Calculated properties

oxygen vacancy near the a-La₂O₃/a-HfO₂ interface, a-La₂O₃ side, 4.9 Å from interface 1, site with 4 La nearest neighbors; DFT-r2SCAN (remark: one site in one model; shallow levels aren't counted; the defect moves or rebonds away from this site; a lower structure may be missing); stable charge with the Fermi level at the VBM of amorphous La2O3 2 e; stable charge with the Fermi level at the CBM of amorphous La2O3 -1 e